DFT results

Within PET-OMat, by classical dynamics, FeLaSi (space group P4/nmm) (element: Fe, temperature: 1200, vacancies: 2) (remark: an upper limit) is found to have a log10 of Fe's tracer diffusion coefficient (or its upper limit) at 1200 K with 2% of its sites empty, in dynamics under a universal potential of -8.23 cm²/s.